Compound & Functional & Remark & log10 of the fraction of collisions leading to reaction at 100 °C (high-pressure limit) & log10 of the fraction of collisions leading to reaction at 200 °C (high-pressure limit) & log10 of the fraction of collisions leading to reaction at 300 °C (high-pressure limit) & log10 of the fraction of collisions leading to reaction at 400 °C (high-pressure limit) \\
\hline
gas-phase protolysis SiH3N(CH3)2 + (CH3)2NNH2 → SiH2(N(CH3)2)(NHN(CH3)2) + H2 & transition-state theory with Eckart tunneling on ωB97M-V//ωB97X-D3(BJ) & this method missed its lab check on rates & -26.0 & -22.1 & -19.5 & -17.7 \\
gas-phase oxidative addition of N$_{2}$H$_{4}$ to Pt(CH$_{2}$CHCH$_{2}$)$_{2}$ to form Pt(CH$_{2}$CHCH$_{2}$)$_{2}$(NH$_{2}$)$_{2}$ & transition-state theory with Eckart tunneling on ωB97M-V//ωB97X-D3(BJ) & this method missed its lab check on rates; spin-contaminated; may be far slower at low pressure & -36.1 & -29.4 & -25.1 & -21.9 \\